Calculations on Cs3K2TlF6 [No. 12] with DFT (r2SCAN) yield a nearest neighbours (K–F) of 2.71 Å, a nearest neighbours (Tl–F) of 2.79 Å and a nearest neighbours (Cs–F) of 2.93 Å.
Calculations on Sc4PtSnO [Cmcm] with DFT (r2SCAN) yield an electrons per atom (filled shells, Sn 5p) of 3.5, a band centre from the Fermi level (filled shells, Sn 5p) of -2.31 eV, an electrons per atom (filled shells, O 2p) of 4.9 and a band centre from the Fermi level (filled shells, O 2p) of -6.43 eV.